First-principles data

Q: What does PET-OMat-S (machine-learned potential) give for PtCuAl in F-43m?
A: The lowest ω<sub>opt</sub>(Γ) (< 0 if imaginary) is 177.9 cm⁻¹.

Q: What does PBEsol give for Ti<sub>2</sub>NbAl<sub>3</sub> in Cmmm?
A: The lowest ω<sub>opt</sub>(Γ) (< 0 if imaginary) is 216.2 cm⁻¹.

Task: estimate the PET-OMat-S (machine-learned potential) result for Ca<sub>2</sub>Zn<sub>3</sub>Ge in Pmc2<sub>1</sub>.
Answer: lowest ω<sub>opt</sub>(Γ) (< 0 if imaginary) 46.53 cm⁻¹

Task: estimate the SevenNet-l3i5 (machine-learned potential) result for Ir<sub>2</sub>InO<sub>6</sub> in P-31m.
Answer: lowest ω<sub>opt</sub>(Γ) (< 0 if imaginary) 115.2 cm⁻¹

Q: What does PBEsol give for Rb<sub>2</sub>AuCl in R-3m?
A: The lowest ω<sub>opt</sub>(Γ) (< 0 if imaginary) is 52.11 cm⁻¹.

Task: estimate the PET-OMat-S (machine-learned potential) result for ordered Rb<sub>0.4</sub>Na<sub>0.6</sub>Br in C2/m.
Answer: lowest ω<sub>opt</sub>(Γ) (< 0 if imaginary) 37.17 cm⁻¹

Q: What does SevenNet-l3i5 (machine-learned potential) give for La2CoSi in R3m (remark: doubtful: it relaxed to a cell whose proportions differ from the given one's by over 8%)?
A: The lowest ω<sub>opt</sub>(Γ) (< 0 if imaginary) is 68.36 cm⁻¹.

Q: What does PET-OMAD-S (machine-learned potential) give for ordered Hg<sub>0.4</sub>Zn<sub>0.6</sub>Se<sub>0.4</sub>Te<sub>0.6</sub> in R3m?
A: The lowest ω<sub>opt</sub>(Γ) (< 0 if imaginary) is 19.25 cm⁻¹.

Task: estimate the PBEsol result for V<sub>7</sub>W<sub>6</sub> in R-3m.
Answer: lowest ω<sub>opt</sub>(Γ) (< 0 if imaginary) 77.63 cm⁻¹

Q: What does PBEsol give for Mg<sub>2</sub>AgInS<sub>4</sub> in Cm?
A: The lowest ω<sub>opt</sub>(Γ) (< 0 if imaginary) is 30.31 cm⁻¹.

Task: estimate the PET-OMat-S (machine-learned potential) result for SrAg<sub>2</sub>Zn<sub>2</sub> in P4/nmm.
Answer: lowest ω<sub>opt</sub>(Γ) (< 0 if imaginary) 26.78 cm⁻¹

Task: estimate the PBEsol result for HfTi4MoN6 in C2/m.
Answer: lowest ω<sub>opt</sub>(Γ) (< 0 if imaginary) 94.74 cm⁻¹